[r2SCAN ΔSCF on r2SCAN+rVV10 geometries] bare α-Al2O3(0001), P atom (bonded to 3 Cl, and to Al of the surface) of intact adsorbed PCl3, coverage 0.73 per nm² (remark: not checked against measurements; at best metastable, as a reacted form is lower; less sure, as electrons probably drifted into a level that the hole pulls down): E_B(P 2p3/2) − E_B(P 2p3/2 of P bonded to 3 Cl in gas-phase PCl₃) = -0.40 eV, final-state component ΔE_final of the P 2p3/2 shift from P bonded to 3 Cl in PCl₃ gas = -1.37 eV
[r2SCAN ΔSCF on r2SCAN+rVV10 geometries] bare Ru(0001), P atom (bonded to 3 Cl, and to Ru of the surface) of intact adsorbed PCl3, coverage 0.99 per nm² (remark: not checked against measurements; at best metastable, as a reacted form is lower): work-function-corrected P 2p3/2 binding energy shift vs. P with 3 bonded Cl neighbours in PCl₃ vapour (Φ of the adsorbate-free surface added) = -3.47 eV, P 2p3/2 binding-energy shift excluding final-state relaxation, with the pre-adsorption surface work function added (reference: P bonded to 3 Cl in gas-phase PCl₃) = 0.56 eV, final-state (FS) term of the P 2p3/2 CLS (ref. P bound to 3 Cl in PCl₃ gas, adsorbate-free surface WF added) = -4.03 eV